DFT results

| crystal | space group | case | functional | remark | result |
|---|---|---|---|---|---|
| Ca3FeN3 | P63/m | - | DFT (PBEsol) | - | density of states within about 0.4 eV of the Fermi level 0.387 states/eV per atom; largest spin moment on one atom 1.567 μB |
| TaNbMo₅P₇ | P3m1, no. 156 | Vac(Mo)⁰ center (site 2 of 5), 42-atom cell | hybrid DFT (HSE06) | - | density of states within about 0.4 eV of the Fermi level 0.328 states/eV per atom |
| Ag₅Al | Cmmm, no. 65 | Vac(Ag)⁰ center (site 3 of 3), 36-atom cell, Ag-rich | BEEF-vdW | doubtful: it includes the strain energy of another functional's geometry | formation energy 0.51 eV |
| MgTiIrAl | F-43m | (110) surface, 13.1 Å film | DFT (r2SCAN) | - | work function 4.11 eV |